Computed values

With PBEsol, we obtain for RbKH2S2O6 (space group P1) (uniaxial [001] strain of +1.5%) (remark: doubtful) a harmonic average of the effective mass of holes over crystal directions of 4.403 m_e.